orthorhombic In2NiBa (space group No. 63) / r²SCAN / elastic tensor component C44: 21.6 GPa / elastic tensor component C55: 41.5 GPa / elastic tensor component C66: 25.1 GPa
orthorhombic ZnFeO5As (space group No. 19) / r2SCAN+U / elastic tensor component C11: 131 GPa / elastic tensor component C12: 33.2 GPa / elastic tensor component C13: 56.2 GPa / elastic tensor component C22: 84.2 GPa / elastic tensor component C23: 41.6 GPa / elastic tensor component C33: 204 GPa
monoclinic Al2Ag8Mg (space group No. 12) / r²SCAN / elastic tensor component C11: 152 GPa / elastic tensor component C12: 94.6 GPa / elastic tensor component C13: 54.6 GPa / elastic tensor component C22: 119 GPa / elastic tensor component C23: 91.7 GPa / elastic tensor component C33: 156 GPa
CaYAgSe3 (space group P21/m) / r2SCAN+rVV10 / elastic tensor component C11: 65.1 GPa / elastic tensor component C12: 27.8 GPa / elastic tensor component C13: 50.7 GPa / elastic tensor component C22: 112 GPa / elastic tensor component C23: 40.4 GPa / elastic tensor component C33: 70.4 GPa
orthorhombic Ga2AgCa (space group No. 62) / r²SCAN / elastic tensor component C11: 104 GPa / elastic tensor component C12: 48.2 GPa / elastic tensor component C13: 41.0 GPa / elastic tensor component C22: 114 GPa / elastic tensor component C23: 42.6 GPa / elastic tensor component C33: 113 GPa
monoclinic ordered BiIn0.5Ga0.5O3 (space group No. 14) / r²SCAN / elastic tensor component C46: -2.1 GPa
Ca2LaGeN (space group P4/mmm) / r²SCAN / elastic tensor component C11: 143 GPa / elastic tensor component C12: 29.5 GPa / elastic tensor component C13: 31.3 GPa / elastic tensor component C33: 157 GPa / elastic tensor component C44: 50.9 GPa / elastic tensor component C66: 57.1 GPa
trigonal ZnAg2Sc3 (space group No. 164) / r²SCAN / elastic tensor component C11: 149 GPa / elastic tensor component C12: 61.5 GPa / elastic tensor component C13: 50.0 GPa / elastic tensor component C33: 160 GPa / elastic tensor component C44: 34.1 GPa / elastic tensor component C14: -15.5 GPa
monoclinic Sn2Pd2Sr (space group No. 12) / r²SCAN / elastic tensor component C44: 15.8 GPa / elastic tensor component C55: 26.0 GPa / elastic tensor component C66: 18.3 GPa / elastic tensor component C15: 7.3 GPa / elastic tensor component C25: -9.8 GPa / elastic tensor component C35: -2.2 GPa
triclinic CaFeVP4O14 (space group No. 1) / r2SCAN+U / elastic tensor component C45: 6.9 GPa / elastic tensor component C46: 4.2 GPa / elastic tensor component C56: -3.0 GPa
β'-Mo9O26 / r2SCAN+U / elastic tensor component C44: 40.9 GPa / elastic tensor component C55: 59.1 GPa / elastic tensor component C66: 45.0 GPa / elastic tensor component C15: -5.3 GPa / elastic tensor component C25: 0.8 GPa / elastic tensor component C35: 12.9 GPa
Sr3Mg4In4 (space group Immm) / r²SCAN / elastic tensor component C11: 61.0 GPa / elastic tensor component C12: 27.7 GPa / elastic tensor component C13: 22.1 GPa / elastic tensor component C22: 56.8 GPa / elastic tensor component C23: 15.5 GPa / elastic tensor component C33: 72.9 GPa
Ag8In3 (space group C2/m) / r²SCAN / elastic tensor component C11: 123 GPa / elastic tensor component C12: 86.1 GPa / elastic tensor component C13: 65.0 GPa / elastic tensor component C22: 102 GPa / elastic tensor component C23: 82.9 GPa / elastic tensor component C33: 122 GPa
CuCrF6 (space group R-3) / r2SCAN+U / elastic tensor component C15: -1.5 GPa
triclinic Ti9ScN9 (space group No. 2) / r²SCAN / elastic tensor component C11: 486 GPa / elastic tensor component C12: 153 GPa / elastic tensor component C13: 145 GPa / elastic tensor component C22: 490 GPa / elastic tensor component C23: 134 GPa / elastic tensor component C33: 491 GPa
NaVTeO5 (space group P21/c) / r²SCAN / elastic tensor component C11: 69.4 GPa / elastic tensor component C12: 23.1 GPa / elastic tensor component C13: 43.5 GPa / elastic tensor component C22: 45.0 GPa / elastic tensor component C23: 18.4 GPa / elastic tensor component C33: 104 GPa
monoclinic Rh5La7 (space group No. 12) / r²SCAN / elastic tensor component C11: 89.9 GPa / elastic tensor component C12: 51.4 GPa / elastic tensor component C13: 40.5 GPa / elastic tensor component C22: 91.8 GPa / elastic tensor component C23: 39.2 GPa / elastic tensor component C33: 85.4 GPa
triclinic NiNa2Si4O10 (space group No. 2) / r2SCAN+U / elastic tensor component C45: -5.8 GPa / elastic tensor component C46: -0.8 GPa / elastic tensor component C56: -2.3 GPa
triclinic CrMgP2O7 (space group No. 2) / r2SCAN+U / elastic tensor component C24: 27.3 GPa / elastic tensor component C25: -1.1 GPa / elastic tensor component C26: 17.1 GPa / elastic tensor component C34: 17.4 GPa / elastic tensor component C35: -16.6 GPa / elastic tensor component C36: 0.9 GPa
monoclinic AgBa2P2 (space group No. 12) / r2SCAN+rVV10 / elastic tensor component C44: 33.1 GPa / elastic tensor component C55: 37.5 GPa / elastic tensor component C66: 21.2 GPa / elastic tensor component C15: -9.7 GPa / elastic tensor component C25: -0.2 GPa / elastic tensor component C35: 0.6 GPa
tetragonal C12H12Ag2CoN8 (space group No. 114) / r2SCAN+rVV10 / elastic tensor component C11: 45.9 GPa / elastic tensor component C12: 10.2 GPa / elastic tensor component C13: 16.5 GPa / elastic tensor component C33: 27.8 GPa / elastic tensor component C44: 11.0 GPa / elastic tensor component C66: 8.1 GPa
C22H18O6 (space group C2) / r2SCAN+rVV10 / elastic tensor component C11: 27.9 GPa / elastic tensor component C12: 8.6 GPa / elastic tensor component C13: 19.5 GPa / elastic tensor component C22: 21.8 GPa / elastic tensor component C23: 5.0 GPa / elastic tensor component C33: 32.6 GPa
orthorhombic Bi4CuNi2 (space group No. 63) / r2SCAN+rVV10 / elastic tensor component C11: 118 GPa / elastic tensor component C12: 35.6 GPa / elastic tensor component C13: 20.1 GPa / elastic tensor component C22: 160 GPa / elastic tensor component C23: 20.9 GPa / elastic tensor component C33: 51.4 GPa
BaCa7Mg5 (space group Imm2) / r²SCAN / elastic tensor component C44: 7.0 GPa / elastic tensor component C55: 7.7 GPa / elastic tensor component C66: 11.5 GPa
NiRhZnGa (space group F-43m) / r²SCAN (remark: elastically unstable) / elastic tensor component C11: 175 GPa / elastic tensor component C12: 198 GPa / elastic tensor component C44: 98.9 GPa
SrYMg2Ni8 (space group R3m) / r²SCAN / elastic tensor component C11: 191 GPa / elastic tensor component C12: 83.7 GPa / elastic tensor component C13: 77.7 GPa / elastic tensor component C33: 190 GPa / elastic tensor component C44: 48.4 GPa / elastic tensor component C14: -7.5 GPa
hexagonal PtMg2Si (space group No. 194) / r²SCAN / elastic tensor component C11: 242 GPa / elastic tensor component C12: 107 GPa / elastic tensor component C13: 37.5 GPa / elastic tensor component C33: 166 GPa / elastic tensor component C44: 61.0 GPa
monoclinic CoAsO4 (space group No. 12) / r2SCAN+U+rVV10 / elastic tensor component C44: 149 GPa / elastic tensor component C55: 90.6 GPa / elastic tensor component C66: 58.2 GPa / elastic tensor component C15: -38.8 GPa / elastic tensor component C25: -35.1 GPa / elastic tensor component C35: -146 GPa
MnSb2Te4 (space group C2/m) / r2SCAN+rVV10 / elastic tensor component C46: -0.2 GPa
cubic Ga3ZnNi3 (space group No. 230) / r²SCAN / elastic tensor component C11: 230 GPa / elastic tensor component C12: 113 GPa / elastic tensor component C44: 90.0 GPa
triclinic C11H14ClN3O2S (space group No. 2) / r2SCAN+rVV10 / elastic tensor component C44: 3.4 GPa / elastic tensor component C55: 3.3 GPa / elastic tensor component C66: 8.9 GPa / elastic tensor component C14: -0.1 GPa / elastic tensor component C15: -1.2 GPa / elastic tensor component C16: 6.5 GPa
hexagonal AlPd6Sb2 (space group No. 189) / r²SCAN / elastic tensor component C11: 221 GPa / elastic tensor component C12: 120 GPa / elastic tensor component C13: 134 GPa / elastic tensor component C33: 138 GPa / elastic tensor component C44: 57.0 GPa